compound, space group, case, theory, shortest C-Ti interatomic distance [Å], distance from C to the nearest occupied ideal Ti lattice site [Å], distance from C to the nearest Si vacancy [Å]
pentatitanium trisilicide, "P63/mcm, #193", "carbon trapped by the silicon vacancy, C coordinated by 6 Ti", r2SCAN, 2.13, 2.21, 3.1